When the gas-phase reaction SiH2Cl2 → SiHCl2 + H is calculated with a collision-limit estimate on r2SCAN-D4//PBE0-D3(BJ) (remark: not checked against measurements), the log₁₀ of the upper-bound high-pressure-limit rate coefficient in s⁻¹ at 200 °C is -22.9, the log₁₀ of the upper-bound high-pressure-limit rate coefficient in s⁻¹ at 300 °C is -15.9 and the log₁₀ of the upper-bound high-pressure-limit rate coefficient in s⁻¹ at 400 °C is -11.0.